First-principles data

crystal  case  method  remark  binding energy against the free atom (positive if bound) [eV]
single Rh_ad on Si(110) with all top-layer Si atoms singly H-terminated  with any surface reaction taken into account  r2SCAN+rVV10  this method missed its lab check; it reacts with the surface, and a lower structure may well be missing  4.22
single Co atom adsorbed on clean MgO(100)  unreacted with the surface  HSE06+D3(BJ)//r2SCAN+rVV10  the same calculation in r2SCAN+rVV10 missed its lab check  1.25
single Ru adatom on clean Ge(100)-p(2×2) with buckled dimers  with any surface reaction taken into account  DFT-PBEsol  the same calculation in r2SCAN+rVV10 missed its lab check; an atom lies within the surface; it reacts with the surface, and a lower structure may well be missing  5.51
single Ni atom adsorbed on monolayer 1T-SnS₂  with any surface reaction taken into account  HSE06+D3(BJ)//r2SCAN+rVV10  the same calculation in r2SCAN+rVV10 missed its lab check; it reacts with the surface, and a lower structure may well be missing  3.40
single Ni adatom on monolayer MoS₂  unreacted with the surface  HSE06+D3(BJ)//r2SCAN+rVV10  the same calculation in r2SCAN+rVV10 missed its lab check; the program warned about an electronic state  2.42
single Ir adatom on bare Si0.5Ge0.5(100), with buckled dimers (p(2×2))  with any surface reaction taken into account  DFT-PBEsol  the same calculation in r2SCAN+rVV10 missed its lab check; an atom lies within the surface; it reacts with the surface, and a lower structure may well be missing  7.39
single W atom adsorbed on monolayer 1T-HfS₂  unreacted with the surface  rev-vdW-DF2  the same calculation in r2SCAN+rVV10 missed its lab check  5.11
a single Zn adatom on bare TiN(111), ending in Ti  unreacted with the surface  DFT-PBEsol  the same calculation in r2SCAN+rVV10 missed its lab check; the slab's magnetism may be an artefact  1.88
a single Mo adatom on bare β-Si3N4(0001)  unreacted with the surface  r2SCAN+rVV10  this method missed its lab check; the surface is metastable, as it has a lower form  5.11
single W adatom on α-cristobalite SiO2(101) with 4.9 NH2 per nm²  unreacted with the surface  DFT-PBEsol  the same calculation in r2SCAN+rVV10 missed its lab check; may include a change of the surface itself; rests on an intact structure that is metastable against reacting with the surface; the surface is metastable, as it has a lower form  1.27
single Al atom adsorbed on clean GaAs(110)  unreacted with the surface  rev-vdW-DF2  the same calculation in r2SCAN+rVV10 missed its lab check  2.16
individual Co adatom on a bare (100)-oriented cubic TaN substrate with structural distortion  unreacted with the surface  RPBE  the same calculation in r2SCAN+rVV10 missed its lab check; a soft, vacancy-free slab, unlike the real crystal  2.51
Cu adatom on Ir(111)  unreacted with the surface  r2SCAN+rVV10  this method missed its lab check  3.66
single Au adatom on bare wurtzite ZnO(10-10)  unreacted with the surface  HSE06+D3(BJ)//r2SCAN+rVV10  the same calculation in r2SCAN+rVV10 missed its lab check  1.41
one Pt atom adsorbed on bare β-Mo₂N-type tetragonal W₂N(001)  unreacted with the surface  r2SCAN+rVV10  this method missed its lab check; the slab's magnetism may be an artefact; the surface is metastable, as it has a lower form  6.59
single Al atom adsorbed on clean WC(0001) with W as the outermost layer  unreacted with the surface  DFT-PBEsol  the same calculation in r2SCAN+rVV10 missed its lab check  3.44